Calculated properties

1. LuSc5Ru4Al2 (space group I4/mmm): OFR2 density of states within about 0.4 eV of the Fermi level 0.495 states/eV per atom
2. tetragonal CaCuGe₂Pt (space group I4̄m2, no. 119), neutral Pt-on-Ge antisite defect, simulation box of 25 atoms: HISS density of states within about 0.4 eV of the Fermi level 0.323 states/eV per atom
3. tetragonal Cu₂In₂Pd₂TiZr (space group P4̄m2, no. 115), Sc replacing Zr, 1 out of 4: N12 density of states within about 0.4 eV of the Fermi level 0.510 states/eV per atom
4. TaNb4Cu4Si4 (space group I4/m), neutral Cu vacancy, 26-atom cell: LDA density of states within about 0.4 eV of the Fermi level 0.368 states/eV per atom
5. tetragonal As₂CuPd₇ (space group I4/mmm, no. 139), Si replacing As, 1 out of 6: r²SCAN+SOC density of states within about 0.4 eV of the Fermi level 0.446 states/eV per atom
6. filled skutterudite P₁₂Ru₄Tb: rMS-RPBEl density of states within about 0.4 eV of the Fermi level 0.373 states/eV per atom, spin polarisation near the Fermi level -58.21 %, largest spin moment on one atom 5.711 μB
7. L21 Co₂GeMn, Zn replacing Ge, 1 out of 8: r2SCAN density of states within about 0.4 eV of the Fermi level 0.462 states/eV per atom, spin polarisation near the Fermi level 41.79 %, net spin moment of the cell 38.61 μB, largest spin moment on one atom 3.206 μB
8. orthorhombic AgCuIn₄ (space group Fmmm, no. 69), Li replacing Cu, 1 out of 4: HSE06 density of states within about 0.4 eV of the Fermi level 0.315 states/eV per atom
9. triclinic Au₅In₆Sb₄ (space group P1, no. 1), neutral vacancy on the Au sublattice (site 5 of 5), simulation box of 30 atoms: HSE06 density of states within about 0.4 eV of the Fermi level 0.342 states/eV per atom
10. monoclinic Ge₆Mo₉W (space group C2, no. 5), Nb replacing Mo (6-fold site), 1 out of 18: vdW-DF-cx density of states within about 0.4 eV of the Fermi level 0.677 states/eV per atom
11. tetragonal CoCu₃Ti₄ (space group I4mm, no. 107), neutral vacancy on the Ti sublattice (site 1 of 3), simulation box of 32 atoms: GAM density of states within about 0.4 eV of the Fermi level 0.991 states/eV per atom
12. orthorhombic Al₂Cu₄NiTi (space group Pmmm, no. 47): r2SCAN density of states within about 0.4 eV of the Fermi level 0.539 states/eV per atom
13. rhombohedral Al₂Ga₃P₂Sb₃ (space group R3m, no. 160): HSE06 (remark: doubtful: the average over energy may be far from the value at the Fermi level itself, and can even change the other way) density of states within about 0.4 eV of the Fermi level 0.018 states/eV per atom
14. tetragonal AuCu₂Mg (space group P4/mmm, no. 123), neutral vacancy on the Cu sublattice, simulation box of 32 atoms: r2SCAN density of states within about 0.4 eV of the Fermi level 0.296 states/eV per atom
15. L12 NbRu₃, W replacing Nb, 1 out of 8: OFR2 density of states within about 0.4 eV of the Fermi level 1.072 states/eV per atom
16. 1T-titanium(IV) selenide (space group P3̄m1, no. 164), As replacing Ti, 1 out of 9: r²SCAN+rVV10 density of states within about 0.4 eV of the Fermi level 0.247 states/eV per atom
17. hexagonal CaZn₂ (space group P6₃/mmc, no. 194), Ga replacing Zn (6-fold site), 1 out of 24: HSE06 density of states within about 0.4 eV of the Fermi level 0.368 states/eV per atom
18. tetragonal Ge₂La₂OY₂ (space group I4/mmm, no. 139), N replacing O, 1 out of 5: HSE12 (remark: doubtful: the average over energy may be far from the value at the Fermi level itself, and can even change the other way) density of states within about 0.4 eV of the Fermi level 0.567 states/eV per atom
19. Ir3Ni (space group P-6m2): HISS density of states within about 0.4 eV of the Fermi level 0.827 states/eV per atom
20. orthorhombic AlAu₃Ca₂Zn₄ (space group C222, no. 21), Ag replacing Zn (site 1 of 3), 1 out of 12: vdW-DF-cx density of states within about 0.4 eV of the Fermi level 0.406 states/eV per atom
21. tetragonal BiPd₁₂Y₃ (space group P4/mmm, no. 123): mBEEF density of states within about 0.4 eV of the Fermi level 0.445 states/eV per atom
22. cubic NbVW₂ (space group F4̄3m, no. 216): HSE06 density of states within about 0.4 eV of the Fermi level 0.737 states/eV per atom
23. cubic Al₇Au (space group Fm3̄m, no. 225): HSE12s+SOC (remark: doubtful) density of states within about 0.4 eV of the Fermi level 0.309 states/eV per atom
24. tetragonal Cr₈N (space group P4₂/mnm, no. 136), neutral N-on-Cr antisite defect (8-fold site), simulation box of 36 atoms: r²SCAN+rVV10 (remark: doubtful: the cells may be in different spin or electronic states, so their differences needn't come from the stated change) density of states within about 0.4 eV of the Fermi level 0.411 states/eV per atom
25. C₂SiTi₃ MAX phase, Ba replacing Ti (6-fold site), 1 out of 24: PBEsol density of states within about 0.4 eV of the Fermi level 0.346 states/eV per atom
26. monoclinic InIrO₄ (space group P2/c, no. 13), neutral vacancy on the Ir sublattice, simulation box of 24 atoms: rev-vdW-DF2 density of states within about 0.4 eV of the Fermi level 0.671 states/eV per atom
27. ZrTiSe4 (space group P2/m), Sn substituting for Se (next to 1 Ti and 2 Zr), 1 in 16: r²SCAN+rVV10 density of states within about 0.4 eV of the Fermi level 0.489 states/eV per atom
28. orthorhombic Sb₃Sn (space group Pmm2, no. 25), neutral vacancy on the Sn sublattice, simulation box of 32 atoms: HSE06 density of states within about 0.4 eV of the Fermi level 0.320 states/eV per atom
29. monoclinic AgS₃SeY₅ (space group Cm, no. 8): PBEsol density of states within about 0.4 eV of the Fermi level 0.486 states/eV per atom, energy of mixing from Y5AgSe4 and Y5AgS4 in the C2/m structure 1.502 meV/atom
30. orthorhombic Ge₃MoSi₃W₂ (space group Fmm2, no. 42), Ga replacing Si (next to 1 Ge, 4 Mo, 4 Si and 1 W), 1 out of 12: PBEsol (remark: doubtful: it relaxed to a cell whose proportions differ from the given one's by over 8%) density of states within about 0.4 eV of the Fermi level 0.227 states/eV per atom
31. tetragonal Ca₂Ga₃Ir₄Sn (space group P4̄m2, no. 115), neutral Sn-on-Ir antisite defect (site 2 of 3), simulation box of 30 atoms: TASK density of states within about 0.4 eV of the Fermi level 0.374 states/eV per atom
32. monoclinic O₂Se₃Y₄ (space group C2/m, no. 12), Te replacing Se (6-fold site), 1 out of 9: PBEsol density of states within about 0.4 eV of the Fermi level 0.332 states/eV per atom